Computed values

Calculations on ZnTe (F-43m) (+2.4% uniaxial strain along [110], other dimensions held) with CHGNet 0.3.0+D3(BJ) (machine-learned potential) yield a ΔE vs. the undeformed cell of 2.343 meV atom⁻¹ and a uniaxial stress σ (positive in tension) of 1.096 GPa.